First-principles data

Ta₄MoCr (space group P4/mmm), (110) surface, 8.9-Å-thick slab / r2SCAN+rVV10 / E_vac − EF: 4.8 eV
Y₂Ni₆B, (111) surface slab, roughly 9 angstroms thick, using the ordered phase's crystallographic axes / PBEsol / E_vac − EF: 3.8 eV
AlSnS₂ (space group I4/mcm), (100) surface, 11.7-Å-thick slab / HSE06 (remark: doubtful) / E_vac − EF: 4.3 eV
NbW₃Mo₂ (space group Imma), (110) surface, 8.1-Å-thick slab / rev-vdW-DF2 / E_vac − EF: 4.1 eV
RuNi₄Ga₅ (space group P4/mmm), (110) surface, 4.2-Å-thick slab / HSE06 / E_vac − EF: 4.8 eV
Sr₂Au₂Sb (space group Immm), (100) surface, 11.4-Å-thick slab / r2SCAN / E_vac − EF: 3.1 eV
HfAg3 (space group P4/nmm), (100) surface, 6.4 Å film / SG4 / E_vac − EF: 3.7 eV
LaCuIn₂, (001) surface slab, slab thickness of about 11 Å, indexed in the ordered cell, In atoms nearest the surface replaced with Cd / PBEsol / E_vac − EF: 3.9 eV